Crystal; Symmetry; Case; Theory; Result
Sc4RhAg3; P4/mmm; -; DFT-PBEsol; average DOS within approximately ±0.4 eV of the Fermi level 0.874 states/eV per atom
Ta2Co3Al3; P-4m2; -; DFT (r2SCAN); "average DOS within approximately ±0.4 eV of the Fermi level 0.647 states/eV per atom; spin polarization near E_F -23.55 %; largest local magnetic moment (spin contribution) 1.577 Bohr magnetons"
CaPtSn; P31m; Zn substituting for Sn, 1 in 9; DFT-PBEsol; average DOS within approximately ±0.4 eV of the Fermi level 0.473 states/eV per atom
TaWS2Se2; P3m1; -; r²SCAN+D3(BJ); average DOS within approximately ±0.4 eV of the Fermi level 0.348 states/eV per atom